[DFT-PBE] Se2 Ti1, sheet: E_form = -1.12 eV/atom
[PET-OMat-S (machine-learned potential)] tetragonal Hf1 O6 Pb1 Sr2 (P4/mmm), under 6 GPa pressure: mean atomic volume = 14.3 Å^3/atom
[rVV10] tetragonal Al2 Hf1 O6 Pb1 (I-42m), under 20 GPa pressure: calculated energy gap = 2.07 eV
[PBE+D3(BJ)] Cu3Au-type La3In: Poisson's ratio νH in the Hill approximation = 0.284, vL (polycrystal) = 3.133 km s⁻¹, transverse acoustic velocity vT in polycrystalline form = 1.722 km s⁻¹, θD from the mean sound velocity = 181.9 K